compound & system & theory & remark & binding energy E$_{b}$ of the silicon 2p3/2 level with respect to the vacuum level of the surface without adsorbates (calibrated to one measured line) [eV] & ΔE$_{B}$(Si 2p3/2) relative to the substrate line [eV] \\
\hline
Si(111), with one H on each top Si atom & surface Si atom (bonded to H and 3 Si; 0.9 Å below the adsorbate-free surface's top heavy atom) beside reacted NF3 (split into F2N (on Si) and F (on Si)), coverage 0.87 per nm² & PBEsol ΔSCF on r2SCAN+rVV10 geometries & other products may be lower & 104.23 & 0.10 \\
α-cristobalite SiO2(101) with 4.9 single silanols per nm² & Si atom (in C4H12NSi; bonded to N and 2 C, and to O of the surface) of the adsorbed product of the step O-H* + SiMe2(NMe2)2 → O-SiMe2(NMe2)* + HNMe2, coverage 0.61 per nm² & PBEsol ΔSCF on r2SCAN+rVV10 geometries & its lab check passed, but had no case like this; the product may have lower forms & 106.95 & -1.45 \\